DFT results

Compound & Case & Method & Remark & Result \\
\hline
near-interface N dangling bond back-bonded to three Ga for SiO$_{2}$ on polar GaN faces & 1.1 Å inside GaN from interface 2, SiO$_{2}$/GaN on the (000-1) N face & TASK & one site in one model; the same calculation in HSE06 failed its lab check on Si and SiC & Fermi level position above the GaN VBM where the stable charge state changes between 0 and -1 1.20 eV \\
Ga vacancy near the interface of Al2O3 on GaN(0001) & depth 3.4 Å in GaN, interface 1 = Ga-polar (0001) GaN meeting Al2O3, 4 N nearest neighbours & HSE06 & one site in one model; a metastable level; the defect moves or rebonds away from this site; includes a wider rearrangement of the stack; not converged with the cell's size; this method missed its lab check & Fermi level position above the GaN VBM where the stable charge state changes between +2 and +1 3.05 eV; (+2/+1) charge transition level below the CBM of GaN 0.16 eV; thermodynamic transition level ε(+2/+1) relative to the valence band maximum of amorphous Al2O3 3.44 eV; trap level (+2/+1) below EC of a-Al2O3 2.00 eV \\
a Si dangling bond (backed by three N) near the interface of Si3N4 on the polar faces of GaN & 5.1 Å into the amorphous Si3N4 from interface 2, the N face, (000-1), of GaN against Si3N4 & HSE06 & one site in one model; the glass itself may hold the carrier; this method missed its lab check & Fermi level position above the GaN VBM where the stable charge state changes between 0 and -1 2.92 eV; (0/-1) charge transition level below the CBM of GaN 0.29 eV; thermodynamic transition level ε(0/-1) relative to the valence band maximum of amorphous Si3N4 2.49 eV; trap level (0/-1) below EC of a-Si3N4 1.96 eV \\
interstitial H near the interface of pseudomorphic Al0.25Ga0.75N on GaN(0001) & 5.2 Å into the Al0.25Ga0.75N from interface 2, the N face, (000-1), of GaN against Al0.25Ga0.75N, bonded to 1 Ga + 1 N at charge +1, bonded to 3 Ga at charge -1 & r2SCAN & one site in one model; a metastable level in HSE06; the same calculation in HSE06 missed its lab check & Fermi level position above the GaN VBM where the stable charge state changes between 0 and -1 1.34 eV \\